First-principles data

1. Cu4Zn2Si2Se5S3 (P1): TM (remark: doubtful: it includes the strain energy of another functional's geometry) energy of mixing from Cu2ZnSiS4 and Cu2ZnSiSe4 in the Pmn21 structure 1.770 meV/atom